r2SCAN meta-GGA predicts that Ti$_2$AlN (space group P6$_3$/mmc) (MAX-phase structure, in shear on (10-10) along [-12-10], other stresses relaxed) has a smallest aluminum–aluminum separation at maximum stress between atoms that were neighbours at zero strain of 2.8 Å, a largest separation of initially neighboring aluminum atoms at the highest stress reached of 3.40 Å, a minimum Ti–N distance at maximum stress among atoms that are neighbors in the unstrained crystal of 1.97 Å, a maximum Ti–N bond length at peak stress (bonds as defined in the unstrained crystal) of 2.24 Å, a minimum Ti–Al distance at maximum stress among atoms that are neighbors in the unstrained crystal of 2.81 Å and a maximum Ti–Al bond length at peak stress (bonds as defined in the unstrained crystal) of 2.90 Å.